DFT results

vanadium tantalum selenide VTaSe4 (P-6m2), +1.6% (0001) biaxial strain | PBE+D3(BJ) | near-Fermi-level density of states (DOS, window half-width ≈ 0.2 eV): 0.643 states/eV per atom | spin polarization near EF: -24.43 % | largest local magnetic moment (spin contribution): 0.873 μB | strain energy: 5.857 meV atom⁻¹ | average in-plane stress (σxx + σyy)/2 (tensile > 0): 3.050 GPa